{"formula": "cubic GaP", "case": "O-Zn pair (O(P)–Zn(Ga)), charge -1, spin 1/2, about Cs symmetry, nucleus: Ga with 4 P at 2.36 to 2.37 Å, 3.94 Å from the atom with the most spin", "xc": "DD-PBE0 on HSE06 geometries", "remark": "this charge is never the stable one; the isotropic part lacks core polarization", "⁶⁹Ga isotropic hyperfine coupling [MHz]": 111, "⁶⁹Ga anisotropic hyperfine parameter b (A∥ = a + 2b) [MHz]": 4.79}
{"formula": "α-GaN", "case": "Li-vacancy pair (Li(Ga)–V(N)), charge 0, spin 1/2, about Cs symmetry, nucleus: Ga with 4 N at 1.93 to 1.98 Å, 6.21 Å from the atom with the most spin", "xc": "HSE06", "remark": "this charge is never the stable one; rough, as it's sensitive to the k-mesh; the isotropic part lacks core polarization", "⁶⁹Ga isotropic hyperfine coupling [MHz]": 17.5, "⁶⁹Ga anisotropic hyperfine parameter b (A∥ = a + 2b) [MHz]": 1.19}
{"formula": "β-Ga2O3", "sg": "C2/m", "case": "Zn-Li pair (Zn(Ga)–Li(i)), charge +1, spin 1/2, on the Ga site with 4 O at a mean 1.84 Å, about C1 symmetry, nucleus: Ga with 4 O at 1.82 to 1.88 Å, 3.12 Å from the atom with the most spin", "xc": "r²SCAN on HSE06 geometries", "remark": "the isotropic part lacks core polarization; in a test radical the isotropic part was over 25% off the all-electron value", "⁶⁹Ga isotropic hyperfine coupling [MHz]": -37.7, "⁶⁹Ga anisotropic hyperfine parameter b (A∥ = a + 2b) [MHz]": 0.88}
{"formula": "zinc-blende GaAs", "sg": "F-43m", "case": "Ga-Si pair (Ga(As)–Si(As)), charge +1, spin 1, about Cs symmetry, nucleus: Ga with 3 As at 2.42 to 2.45 Å and 1 Ga at 2.55 Å, 2.55 Å from the atom with the most spin, mean of 2 alike", "xc": "r²SCAN on HSE06 geometries", "remark": "the ground state is unsure; the isotropic part lacks core polarization; in a test radical the isotropic part was over 25% off the all-electron value", "⁶⁹Ga isotropic hyperfine coupling [MHz]": 40.1, "⁶⁹Ga anisotropic hyperfine parameter b (A∥ = a + 2b) [MHz]": 27.9}